formula & case & method & remark & result \\
\hline
intermediate of the gas-phase ligand exchange MoH2(EtCp)2 + AlH3 → MoH3(EtCp) + AlH2(EtCp) & singlet state, after bond formation but before bond cleavage & PBE0-D3(BJ)//ωB97X-D3(BJ) & not checked against measurements & ΔH(298 K) relative to separated reactants -8.3 kJ/mol \\
intermediate state in Cd-S bond cleavage by HF(aq) in CdS modeled as the cluster Cd(OH)(H₂O)₂-SH & 3 further explicit waters, etchant at 1 mol/L, a path on which the metal first binds the new group; at this point: with the bond whole and a new group other than water on the metal & ωB97M-V/SMD//B3LYP-D4 & - & Wiberg bond index (WBI) for the Cd-S bond to the departing group 0.46; partial charge on the central Cd from IAO population analysis 1.47 e; IAO charge on the leaving S -0.79 e; WBI(Cd–F, new bond) 0.11 \\
first transition state in the aqueous oxidation of the Si-C bond of Si(OH)F2-CH3 (a cluster model of a low-k organosilicate) by H2O2 & 3 further explicit waters, etchant at 1 mol/L, multistep oxidation; at this point: Si-O forms and H transfer & ωB97M-V/SMD//B3LYP-D4 & - & Wiberg bond index (WBI) for the Si-C bond to the departing group 0.79; partial charge on the central Si from IAO population analysis 1.88 e; IAO charge on the leaving C -0.94 e; Wiberg bond index (WBI) for the incipient Si–O bond 0.37 \\
4H-SiC & S_C-V_Si associate, 4H polytype, charge -1, spin 1/2, on the hexagonal site of C and the quasi-cubic site of Si, about C1 symmetry, nucleus: Si with 4 C at 1.85 to 1.89 Å, 1.85 Å from the atom with the most spin & hybrid DFT (HSE06) & the isotropic part lacks core polarization & Fermi-contact hyperfine coupling a for silicon-29 32.1 MHz; anisotropic HF interaction constant b for ²⁹Si (defined by A∥ = a + 2b) 1.37 MHz \\